Computed values

amorphous SiO₂ bearing 4.1 silicon-bound CH₃ groups per square nanometer, surface C atom (bonded to 3 H, and to C of the adsorbate; 1.6 Å above the adsorbate-free surface's top heavy atom) beside reacted EtCOOH (turned into C4H9O2 (with CH3 from the slab, on Si)), coverage 0.69 per nm²; r2SCAN+rVV10 (remark: one small patch, and a learned potential made the glass; other products may be lower); length of the C–H bond 1.09 Å; C–C bond distance to the adsorbed species 1.51 Å
clean RuAl(110) surface, C atom (in C12H13Ru; bonded to H, 2 C and Ru; one of 5 alike) of reacted (benzene)(1,3-cyclohexadiene)ruthenium (split into C12H13Ru (on Al and Ru) and H (on Ru)), coverage 1.00 per nm²; r2SCAN+rVV10 (remark: other products may be lower); length of the C–H bond 1.08 Å; shortest C–C bond 1.43 Å; longest C-C bond distance 1.48 Å; length of the C–Ru bond 2.24 Å; z − z(top heavy atom of the adsorbate-free surface) 2.8 Å